DFT-PBE gives Ge2PdPt3Si2 (Pm) ((001) in-plane biaxial strain of +2.4%) a unit cell dimension a of 5.937 angstrom, a b-axis lattice constant of 3.715 angstrom, a length of lattice vector c of 5.968 angstrom, a ρ_calc of 11.27 g/cm3, a ⟨dNN⟩ of 2.488 angstrom and a shortest Si–X distance (X in the first shell) of 2.438 angstrom.

When unstrained Fe2Hf (MgZn2 type (C14), P63/mmc) is measured, a = 4.978, c = 8.137 Å. DFT-PBE gives hexagonal Laves phase Fe2Hf (uniaxial strain ε = +2.25% along [0001]) a unit cell dimension a of 4.911 angstrom, a length of lattice vector c of 8.201 angstrom, a ρ_calc of 11.25 g/cm3, a ⟨dNN⟩ of 2.594 angstrom, a shortest Fe–X distance (X in the first shell) of 2.433 angstrom and a longest Fe–X distance (X = first-shell neighbor) of 2.500 angstrom.

DFT-r2SCAN predicts that ordered Hf0.25Ti0.75Si (Pm) ((001) in-plane biaxial strain of -1.5%) has a unit cell dimension a of 4.984 angstrom, a b-axis lattice constant of 3.612 angstrom, a length of lattice vector c of 6.701 angstrom, a ρ_calc of 5.981 g/cm3, a ⟨dNN⟩ of 2.478 angstrom and a shortest Ti–X distance (X in the first shell) of 2.546 angstrom.

DFT-PBE gives FeGeMn2 (Ama2) (uniaxial strain ε = -4.5% along [001]) a unit cell dimension a of 4.190 angstrom, a b-axis lattice constant of 9.095 angstrom, a length of lattice vector c of 4.902 angstrom, a ρ_calc of 8.474 g/cm3, a ⟨dNN⟩ of 2.407 angstrom and a shortest Mn–X distance (X in the first shell) of 2.366 angstrom.

Experiment gives Ta0.5Hf0.5C (alloy, rock salt, Fm-3m) a density of 13.6 g/cm³ (X-ray diffraction). DFT-r2SCAN gives C2HfTa (P4/mmm) a unit cell dimension a of 3.215 angstrom, a length of lattice vector c of 4.534 angstrom, a ρ_calc of 13.59 g/cm3 and a ⟨dNN⟩ of 2.267 angstrom.

DFT (LDA) predicts that Ba2Fe3LaO9 (P-3m1) (uniaxial strain ε = -2% along [11-20]) has a unit cell dimension a of 5.422 angstrom, a length of lattice vector c of 6.643 angstrom, a ρ_calc of 7.214 g/cm3, a ⟨dNN⟩ of 2.052 angstrom, a shortest La–X distance (X in the first shell) of 2.620 angstrom and a longest La–X distance (X = first-shell neighbor) of 2.711 angstrom.

DFT-PBEsol gives ordered Ge0.25Si0.75 (Pmn21) a unit cell dimension a of 3.882 angstrom, a b-axis lattice constant of 7.758 angstrom, a length of lattice vector c of 5.482 angstrom, a ρ_calc of 3.156 g/cm3, a ⟨dNN⟩ of 2.361 angstrom and a shortest Ge–X distance (X in the first shell) of 2.390 angstrom.

DFT-r2SCAN predicts that Ca4O8PbSn (P2/m) ((100) in-plane biaxial strain of -1%) has a unit cell dimension a of 5.843 angstrom, a b-axis lattice constant of 3.300 angstrom, a length of lattice vector c of 9.674 angstrom, a ρ_calc of 5.468 g/cm3, a ⟨dNN⟩ of 2.186 angstrom and a shortest O–X distance (X in the first shell) of 2.025 angstrom.

DFT-PBE predicts that BST50 (Imm2) ((010) in-plane biaxial strain of +1.2%) has a unit cell dimension a of 5.762 angstrom, a b-axis lattice constant of 7.862 angstrom, a length of lattice vector c of 5.801 angstrom, a ρ_calc of 5.266 g/cm3, a ⟨dNN⟩ of 2.051 angstrom and a shortest Ba–X distance (X in the first shell) of 2.774 angstrom.

DFT-r2SCAN predicts that an ultrathin sheet of ordered Sb2Se1.5Te1.5 has a unit cell dimension a of 4.160 angstrom, a b-axis lattice constant of 7.214 angstrom, a ⟨dNN⟩ of 2.887 angstrom, a z_max − z_min of the atomic positions of 7.281 angstrom, a shortest Te–X distance (X in the first shell) of 2.903 angstrom and a longest Te–X distance (X = first-shell neighbor) of 3.186 angstrom.

rev-vdW-DF2 gives ordered W0.25Mo0.75Te2 (Imm2) ((010) in-plane biaxial strain of +3%) a unit cell dimension a of 3.641 angstrom, a b-axis lattice constant of 27.71 angstrom, a length of lattice vector c of 6.307 angstrom, a ρ_calc of 7.790 g/cm3, a ⟨dNN⟩ of 2.753 angstrom and a shortest Mo–X distance (X in the first shell) of 2.753 angstrom.

r2SCAN+D3(BJ) predicts that HfSSe (P3m1) has a unit cell dimension a of 3.683 angstrom, a length of lattice vector c of 24.13 angstrom, a ρ_calc of 6.785 g/cm3, a ⟨dNN⟩ of 2.588 angstrom, a shortest Se–X distance (X in the first shell) of 2.648 angstrom and a longest Se–X distance (X = first-shell neighbor) of 2.662 angstrom.

PBE+D3(BJ) gives Hf2S3Se (P3m1) a unit cell dimension a of 3.628 angstrom, a length of lattice vector c of 11.68 angstrom, a ρ_calc of 6.637 g/cm3 and a ⟨dNN⟩ of 2.557 angstrom.

DFT-PBEsol predicts that lanthanum zinc titanate (R-3) has a unit cell dimension a of 5.606 angstrom, a length of lattice vector c of 13.34 angstrom, a ρ_calc of 6.683 g/cm3 and a ⟨dNN⟩ of 2.045 angstrom.

Experimentally, unstrained BN (wurtzite, P63mc) has a = 2.55 Å (300 K) and a density of 3.48 g/cm³ (300 K). DFT-PBEsol gives w-boron nitride (uniaxial strain ε = -2% along [11-20]) a unit cell dimension a of 2.535 angstrom, a length of lattice vector c of 4.209 angstrom, a ρ_calc of 3.558 g/cm3, a ⟨dNN⟩ of 1.543 angstrom, a shortest N–X distance (X in the first shell) of 1.543 angstrom and a longest N–X distance (X = first-shell neighbor) of 1.575 angstrom.

DFT-PBEsol predicts that rhombohedral Ba2BiO6Ta has a unit cell dimension a of 6.075 angstrom, a length of lattice vector c of 14.60 angstrom, a ρ_calc of 8.118 g/cm3 and a ⟨dNN⟩ of 2.164 angstrom.

DFT-PBE gives NbTaO4 (P21/c) (at 4 GPa) a unit cell dimension a of 5.058 angstrom, a b-axis lattice constant of 5.097 angstrom, a length of lattice vector c of 5.036 angstrom, a ρ_calc of 8.661 g/cm3, a ⟨dNN⟩ of 2.030 angstrom and a ⟨dNN⟩ (Ta site, 6-fold coordination) of 2.043 angstrom.

DFT-PBE predicts that ordered Hf0.8Zr0.2C (I4/mmm) ((001) in-plane biaxial strain of -0.75%) has a unit cell dimension a of 3.271 angstrom, a length of lattice vector c of 23.36 angstrom, a ρ_calc of 11.50 g/cm3, a ⟨dNN⟩ of 2.313 angstrom, a shortest Zr–X distance (X in the first shell) of 2.313 angstrom and a longest Zr–X distance (X = first-shell neighbor) of 2.356 angstrom.

DFT-PBEsol predicts that La4LuO9Y (Cm) ((100) in-plane biaxial strain of -0.5%) has a unit cell dimension a of 13.55 angstrom, a b-axis lattice constant of 3.826 angstrom, a length of lattice vector c of 8.845 angstrom, a ρ_calc of 7.159 g/cm3, a ⟨dNN⟩ of 2.298 angstrom and a shortest Y–X distance (X in the first shell) of 2.204 angstrom.

DFT-PBE predicts that LuNiFeO4 (R3m) (+2.4% biaxial strain in the (0001) plane) has a unit cell dimension a of 3.501 angstrom, a length of lattice vector c of 23.89 angstrom, a ρ_calc of 6.947 g/cm3, a ⟨dNN⟩ of 1.968 angstrom, a shortest Ni–X distance (X in the first shell) of 1.963 angstrom and a longest Ni–X distance (X = first-shell neighbor) of 2.139 angstrom.

PBE+U predicts that As2Cu4FeO10 (P-1) has a unit cell dimension a of 5.285 angstrom, a b-axis lattice constant of 6.187 angstrom and a length of lattice vector c of 6.559 angstrom.

DFT-PBE gives ordered CdSe0.75Te0.25 (P3m1) ((0001) in-plane biaxial strain of +1.2%) a unit cell dimension a of 4.514 angstrom, a length of lattice vector c of 14.43 angstrom, a ρ_calc of 5.309 g/cm3, a ⟨dNN⟩ of 2.713 angstrom, a shortest Se–X distance (X in the first shell) of 2.688 angstrom and a longest Se–X distance (X = first-shell neighbor) of 2.728 angstrom.

Experiment gives unstrained SrHfO3 (orthorhombic perovskite, Pnma) a density of 7.6 g/cm³. DFT-PBE gives tetragonal strontium hafnate (I4/mcm) ((001) in-plane biaxial strain of +4.5%) a unit cell dimension a of 6.039 angstrom, a length of lattice vector c of 8.166 angstrom, a ρ_calc of 7.006 g/cm3, a ⟨dNN⟩ of 2.226 angstrom, a shortest O–X distance (X in the first shell) of 2.042 angstrom and a longest O–X distance (X = first-shell neighbor) of 2.160 angstrom.

DFT-PBE predicts that LaMnSn2 (Cmcm) has a unit cell dimension a of 4.724 angstrom, a b-axis lattice constant of 17.66 angstrom and a length of lattice vector c of 9.740 angstrom.

DFT-PBEsol gives LaCeO3 (P3m1) a unit cell dimension a of 3.851 angstrom, a length of lattice vector c of 6.005 angstrom, a ρ_calc of 7.039 g/cm3, a ⟨dNN⟩ of 2.379 angstrom, a shortest La–X distance (X in the first shell) of 2.342 angstrom and a longest La–X distance (X = first-shell neighbor) of 2.656 angstrom.

When unstrained AlPO4 (berlinite (trigonal), P3121) is measured, the density is 2.63 g/cm³ (from lattice parameters). When unstrained AlPO4 (berlinite, P3121) is measured, a = 4.941, c = 10.96 Å. DFT-PBEsol predicts that alpha-quartz-type aluminum phosphate ((0001) in-plane biaxial strain of -0.8%) has a unit cell dimension a of 4.947 angstrom, a length of lattice vector c of 11.05 angstrom, a ρ_calc of 2.593 g/cm3, a ⟨dNN⟩ of 1.569 angstrom, a shortest Al–X distance (X in the first shell) of 1.742 angstrom and a longest Al–X distance (X = first-shell neighbor) of 1.749 angstrom.

PBE+U predicts that CuF6MnRb2 (Fm-3m) has a unit cell dimension a of 8.440 angstrom.

DFT-PBEsol predicts that BaFe2HfO6 (R3) (-1.2% biaxial strain in the (0001) plane) has a unit cell dimension a of 5.351 angstrom, a length of lattice vector c of 14.40 angstrom, a ρ_calc of 7.301 g/cm3, a ⟨dNN⟩ of 2.016 angstrom, a shortest Ba–X distance (X in the first shell) of 2.579 angstrom and a longest Ba–X distance (X = first-shell neighbor) of 2.831 angstrom.

DFT-PBE gives GeO8SiSn2 (Cmmm) ((001) in-plane biaxial strain of +1.5%) a unit cell dimension a of 6.522 angstrom, a b-axis lattice constant of 6.666 angstrom, a length of lattice vector c of 6.015 angstrom, a ρ_calc of 5.919 g/cm3, a ⟨dNN⟩ of 1.895 angstrom and a shortest Sn–X distance (X in the first shell) of 2.043 angstrom.

Experiment gives unstrained InP (F-43m) a = 5.87 Å (300 K) and a density of 4.787 g/cm³ (300 K). DFT-PBEsol predicts that indium phosphide (uniaxial strain ε = -2% along [111]) has a unit cell dimension a of 5.859 angstrom, a ρ_calc of 4.816 g/cm3, a ⟨dNN⟩ of 2.525 angstrom, a shortest P–X distance (X in the first shell) of 2.525 angstrom, a longest P–X distance (X = first-shell neighbor) of 2.541 angstrom and a mean transverse strain ε_trans of 0.484 %.

DFT-PBE gives MoN2Ru (Pnnm) a unit cell dimension a of 4.923 angstrom, a b-axis lattice constant of 5.621 angstrom, a length of lattice vector c of 2.866 angstrom, a ρ_calc of 9.424 g/cm3 and a ⟨dNN⟩ of 2.154 angstrom.

DFT-PBE predicts that BiO2ScSe (I4mm) has a unit cell dimension a of 3.775 angstrom, a length of lattice vector c of 11.99 angstrom, a ρ_calc of 7.096 g/cm3 and a ⟨dNN⟩ of 2.380 angstrom.